Formula & Symmetry & System & Method & Result \\
\hline
BaSrZrHfO6 & Pmmm & - & r2SCAN & calculated band gap 4.0 eV \\
Ge$_2$STe & Cm, #8 & biaxial ε$_∥$ = -0.75%, (100) plane & PBE0@PBE & calculated smallest direct gap 1.199 eV \\